Simulation summary

We ran HSE06+D3(BJ) on a neutral Se vacancy (site 1 of 3) in NbW3S2Se6 in Imm2 (24-atom cell, from the pure elements) (remark: doubtful: it includes the strain energy of another functional's geometry) and found that its E_form is 3.28 eV. When the Se_As defect in As2 Cs2 In2 O1 in C2/m (1-in-8 replacement) is calculated with N12 (remark: doubtful: it includes the strain energy of another functional's geometry), the energy of substitution is -0.46 eV.